Simulation summary

Formula  Symmetry  System  Method  Remark  Result  experiment
Zr7Nb2N9  Fm-3m  -  r2SCAN  -  net magnetic moment μ 0.00 μ_B/atom  -
NiB32As32  P-43m  H_i center  r2SCAN, against HSE06's band edges  -  donor level below the CBM 1.28 eV; acceptor ionisation energy (E_A − E_V) 1.24 eV; min(E_T − E_V, E_C − E_T) for the deepest defect level 0.49 eV; defect formation energy of interstitial hydrogen in the +1 charge state for E_F at the top of the valence band 1.68 eV  -
lithium hexafluoroniobate  R-3  -  optB86b-vdW  -  E_form -3.22 eV atom⁻¹  -
Na2CuCr2O8  P-1  (001) surface  r2SCAN+U+rVV10  -  E_vac − E_VBM 6.59 eV  -
La5Pt2Bi3Sb2  P-3m1  -  r2SCAN+D4  -  ρ 8.81 g/cm3; energy relative to competing phases 6 meV/atom; N(E_F) 0.11 per eV per atom  -
KEuSi  Cmcm  -  r2SCAN+rVV10  -  cell volume per atom 38.0 Å³/atom  -
B5As3S3  Pna21  -  r2SCAN+rVV10  -  shear modulus G 101 GPa; modulus of elasticity 234 GPa  -
β′-MoO3  P21/c  (100) surface  r2SCAN+U  perhaps lowered by a distortion  γ_surf 0.63 J/m2  -
AgSbSe2  Pnma  -  r2SCAN+D4  -  E_form -0.21 eV atom⁻¹  AgSbSe2 (Fm-3m): formation enthalpy = -91 kJ/mol (298 K, EMF)
Ta2ReAl3  P63/mmc  -  r2SCAN  -  cell volume per atom 15.6 Å³/atom  -
Tm2YSiO5N  Cmc21  -  r2SCAN  -  E_form -3.41 eV atom⁻¹  -
MgHg3S4  I-42m  -  r2SCAN+rVV10  -  cell volume per atom 24.8 Å³/atom  -